Calculations on Ca4HgCdPb2 (space group No. 166) with DFT-r2SCAN yield a mean Ca Bader volume of 15.6 Å3, a mean Hg Bader volume of 37.4 Å3, a mean Cd Bader volume of 35.6 Å3 and a mean Pb Bader volume of 46.4 Å3.

Calculations on Pd2PtSn (space group No. 216) with DFT-r2SCAN yield an interband contribution to ε2 at 0.5 eV of 50, an interband contribution to ε2 at 0.75 eV of 14, an interband contribution to ε2 at 1 eV of 9.7, an interband contribution to ε2 at 1.25 eV of 12, an interband contribution to ε2 at 1.5 eV of 13 and an interband contribution to ε2 at 2 eV of 9.6.

With DFT-r2SCAN, we obtain for LaCuW2O8 (space group No. 2) an effective electron mass at 16° to the [1−1−1] direction of 1.1 m₀, an effective electron mass at 11° to the [01−1] direction of 1.8 m₀ and a me* (14° from a*) of 4.0 m₀.

Calculations on CaNiZn (space group C2/m) with DFT-r2SCAN yield a calcium 3d density of states at the Fermi energy per eV per calcium atom of 0.37, a nickel 3d density of states at the Fermi energy per eV per nickel atom of 0.54 and a zinc 3d density of states at the Fermi energy per eV per zinc atom of 0.010.

Calculations on HfTaMoIr (space group No. 216) with DFT-r2SCAN yield a hafnium 5d density of states at the Fermi energy per eV per hafnium atom of 0.14, a tantalum 5d density of states at the Fermi energy per eV per tantalum atom of 0.16, a molybdenum 4d density of states at the Fermi energy per eV per molybdenum atom of 0.19 and an iridium 5d density of states at the Fermi energy per eV per iridium atom of 0.082.

With DFT-r2SCAN, we obtain for ScZrCoIr (space group No. 216) an absorption cross section per unit volume of a small sphere in water from 400 to 700 nm of 11 μm²/μm³ and an absorption cross section per unit volume of a small sphere in water from 700 to 1350 nm of 6.4 μm²/μm³.

With DFT-r2SCAN, we obtain for MgRh2In (space group No. 123) an EFG tensor eigenvalue Vzz for Mg of -0.28 ×10²¹ V/m², a η of the EFG at Mg of 0.00, a Mg quadrupolar coupling magnitude of 1.32 MHz, a Mg NQR frequency ν_NQR (highest line) of 0.397 MHz, an EFG tensor eigenvalue Vzz for Rh of -1.04 ×10²¹ V/m² and a η of the EFG at Rh of 0.18.

With DFT-r2SCAN, we obtain for Th2Hg (space group No. 140) a dNN(Hg–Hg) of 2.94 Å and a NN Th–Hg separation of 3.29 Å.

With DFT-r2SCAN, we obtain for Zr5CuZn4 (space group No. 123) a NN Zr–Cu separation of 2.84 Å and a NN Zr–Zn separation of 2.87 Å.

Calculations on TlBe2F5 (space group No. 15) with DFT-r2SCAN yield an EFG tensor eigenvalue Vzz for Tl of 9.35 ×10²¹ V/m², a η of the EFG at Tl of 0.15, an EFG tensor eigenvalue Vzz for Be of -0.33 ×10²¹ V/m², a η of the EFG at Be of 0.03, a Be quadrupolar coupling magnitude of 0.416 MHz and a Be NQR frequency ν_NQR (highest line) of 0.208 MHz.

With DFT-r2SCAN, we obtain for Y4Sn2Sb (space group No. 122) an atomic volume of 28.4 Å3/atom.

With r²SCAN+rVV10, we obtain for Fr2KPuBr6 (space group No. 225) a NN Pu–Br separation of 2.84 Å, a NN K–Br separation of 3.06 Å and a NN Fr–Br separation of 4.18 Å.

Calculations on CaCuAu4Al2 (space group R-3m) with DFT-r2SCAN yield a calculated bandgap of 0.00 eV.

With r²SCAN+rVV10, we obtain for C10H14ClMnN5O5 (space group No. 2) an electron effective mass at 4° from the b axis of 1.9 m₀ and an electron effective mass me* at 10° from a of 24 m₀.

Calculations on Sr2Cu4GeSi3 (space group P-4m2) with DFT-r2SCAN yield a bulk modulus K of 87 GPa.

Calculations on ScPdPt (space group No. 63) with DFT-r2SCAN yield a ΔEf of -1.04 eV per atom.

Calculations on Ti4InGaN2 (space group No. 187) with DFT-r2SCAN yield a titanium 3d density of states at the Fermi energy per eV per titanium atom of 0.78, an indium 5s density of states at the Fermi energy per eV per indium atom of 0.007, an indium 5p density of states at the Fermi energy per eV per indium atom of 0.091, a gallium 4s density of states at the Fermi energy per eV per gallium atom of 0.010, a gallium 4p density of states at the Fermi energy per eV per gallium atom of 0.16 and a nitrogen 2p density of states at the Fermi energy per eV per nitrogen atom of 0.033.

With DFT-r2SCAN, we obtain for Ni2PdPt (space group No. 123) a reflectance at a wavelength of 450 nm of 65 %, a reflectance at a wavelength of 550 nm of 70 %, a reflectance at a wavelength of 633 nm of 72 % and a reflectance at a wavelength of 650 nm of 72 %.

With DFT-r2SCAN, we obtain for LaMgCu (space group Pmma) an atomic volume of 24.2 Å3/atom.

Calculations on NaNpOsO6 (space group No. 163) with DFT-r2SCAN yield a calculated bandgap of 0.71 eV.

With DFT-r2SCAN, we obtain for Ca3Zn3Ga8 (space group No. 71) a Zn 3d orbital occupancy per atom of 10, an EF-referenced center of mass of the occupied Zn 3d partial DOS of -7.81 eV, a Ga 4s orbital occupancy per atom of 1.2, an EF-referenced center of mass of the occupied Ga 4s partial DOS of -6.70 eV, a Ga 4p orbital occupancy per atom of 2.6 and an EF-referenced center of mass of the occupied Ga 4p partial DOS of -3.40 eV.

With DFT-HSE06, we obtain for NpBr3F (space group No. 46) a calculated bandgap of 2.43 eV.

With r²SCAN+U, we obtain for Mg30MnTiO32 (space group No. 123) a K/G of 1.39, a longitudinal sound velocity of 9.37 km/s, a shear sound velocity of 5.68 km/s, a mean sound velocity vm of 6.27 km/s, a characteristic Debye temperature Θ of 884 K and a minimum lattice contribution to the thermal conductivity of 2.6 W/(m·K).

With DFT-r2SCAN, we obtain for CaAg4In4 (space group No. 87) an atomic volume of 23.1 Å3/atom.